## MgZnPtO4 in Imma, (110) surface, ending in half a plane of Zn over 2 O
r²SCAN results
theoretical surface gap: 0.43 eV

## beta-gallium sesquioxide in C2/m, interstitial H atom adjacent to the O vacancy
r²SCAN results
metastable (+2/+3) charge transition level above the VBM: 1.99 eV

## CuB2S4O16 in P-1, B and Cu on each other's sites, charge: 0
r²SCAN results
remark: ends as another defect, in which an exchanged atom lies far from the site that it was given
energy cost of swapping two nearby atoms: 3.41 eV

## chalcopyrite lithium aluminum ditelluride, Li self-interstitial, growth conditions giving the lowest defect formation energy
r2SCAN+rVV10 with HSE06 band edges results
remark: further charges may be stable
defect formation energy at mid-gap: 0.72 eV

## CaF2 in Fm-3m, Na on Ca's site next to O on F's site
r²SCAN results
remark: the host may rearrange around Na_Ca–O_F(0)
(−1/0) charge transition level above the VBM: 1.79 eV

## Mg4TeSe3 in R3m, F on Se's site, site 3a at 0 0 0.81
r2SCAN+rVV10 with HSE06 band edges results
spectral width of the emission at T = 300 K (h⁺ capture, initial q = 0): 0.58 eV

## CoNd2BaS5 in I4/mcm, (001) facet, terminated by a half-occupied layer of S, with Nd2S beneath, from the bulk band edges
r²SCAN results
remark: 4f levels left out
E_vac − E_VBM: 6.01 eV

## Al5As3S3 in Pmm2, O-on-As substitution, Wyck. 1c, x/a = 0.5, y/b = 0, z/c = 0.26
HSE results
remark: further charges may be stable
(−1/+1) charge transition level above the VBM: 1.42 eV
(−1/+1) charge transition level below the CBM: 0.89 eV

## InAl3As4 in P-43m, (210) surface, ending in half a plane of InAl over As, from the bulk band edges
r²SCAN results
EA: 3.61 eV

## Zn4CdTe4Se in Imm2, N-on-Te substitution, 4d site at (0, 0.3, 0.28)
r2SCAN+rVV10 with HSE06 band edges results
(−1/0) charge transition level above the VBM: 0.04 eV
(−1/0) charge transition level below the CBM: 1.98 eV

## hexagonal delafossite CuYO2, Cu vacancy, growth conditions giving the lowest defect formation energy
r2SCAN with HSE06 band edges results
remark: further charges may be stable
formation energy at the VBM for charge state 0: 1.90 eV
formation energy at the VBM for charge state -1: 2.48 eV

## Mg6TiO8 in Fm-3m, Li on Mg's site
r2SCAN with HSE06 band edges results
remark: further charges may be stable
300 K emission peak width (FWHM) for capture of a CBM electron by the 0 charge state: 0.76 eV